First-principles data

adsorbed niobium cluster of 2 atoms on clean α-Al₂O₃(0001), most stable structure that is 3D or stands on the surface
functional: r2SCAN+rVV10
d_min(Nb-Nb) in the cluster: 2.14 angstrom
minimum distance to surface O atoms: 2.17 angstrom
Bader net charge on the supported cluster (positive = electron-deficient): 0.57 e
cluster net spin magnetic moment from Hirshfeld analysis: 2.4 μB
cluster–support adhesion energy, E_adh (gas-phase cluster fixed in the adsorbed geometry as reference, positive for binding): 3.58 eV